Computed values

TiGeO4 (Pnc2) by GGA-PBEsol => calculated electronic band gap 2.49 eV
tetragonal rutile SnO2 by GW (G0W0 from PBE) => calculated electronic band gap 2.51 eV [expt.: band gap = 3.6 eV (tetragonal)]